[r2SCAN] Rb2HfSi3O9 (P63/m, hexagonal): rigidity modulus = 49 GPa, elastic modulus (E) = 120 GPa
[r2SCAN] CuPd2Te2 (C2, monoclinic): rigidity modulus = 23 GPa, elastic modulus (E) = 62 GPa